Formula & Space group & Method & Real dielectric function ε$_{1}$(633 nm) & Absorptive part ε$_{2}$ of the complex permittivity for 633 nm light \\
\hline
PdAu$_{2}$Ge$_{4}$ & No. 10 & DFT (r2SCAN) & -9.6 & 26 \\
Hf$_{3}$CoPd$_{2}$Al$_{3}$ & No. 189 & DFT (r2SCAN) & 10 & 30 \\
HfTiMoAl & No. 216 & DFT (r2SCAN) & 3.7 & 20 \\
ScRhPdZn & No. 216 & DFT (r2SCAN) & -3.7 & 16 \\
Y$_{2}$Rh$_{4}$GaGe$_{3}$ & No. 115 & DFT (r2SCAN) & -1.4 & 14 \\
ZrPtGa & P-62m & DFT (r2SCAN) & 16 & 26 \\
TaPdTe$_{5}$ & No. 63 & r2SCAN+rVV10 & 0.94 & 15 \\
In$_{5}$Ga$_{5}$Bi & No. 187 & DFT (r2SCAN) & -35 & 29 \\